{"compound": "pristine Ru(0001) compared to a-SiO2 with a surface OH density of 4.1 per nm²", "system": "initial uptake of (1,3-cyclohexadiene)(p-cymene)ruthenium after the inhibitor acetylacetone (enol) (100 Pa; a layer with a one-molecule gap in each cell wherever it stays), P_prec = 10 Pa", "method": "transition-state theory on optB88-vdW//r²SCAN+rVV10 (no better than guessing on published processes)", "remark": "r2SCAN+rVV10 missed its lab check on sticking probabilities; first steps on ideal surfaces, not a film's selectivity; one patch of a glass that a learned potential made; the limits are for a further step that takes 1 s or no time; the slab has a lower form; this approach missed its lab check on selectivity; uptake on Ru(0001) is rough; uptake on SiO2 may be too low", "lower limit of log10 of the uptake rate on Ru(0001) over that on SiO2 (150 °C)": -3.9, "lower limit of log10 of the uptake rate on Ru(0001) over that on SiO2 (250 °C)": -4.4, "lower limit of log10 of the uptake rate on Ru(0001) over that on SiO2 (350 °C)": -4.4, "upper limit of log10 of the uptake rate on Ru(0001) over that on SiO2 (150 °C)": 0.2, "upper limit of log10 of the uptake rate on Ru(0001) over that on SiO2 (250 °C)": 2.7, "upper limit of log10 of the uptake rate on Ru(0001) over that on SiO2 (350 °C)": 3.9}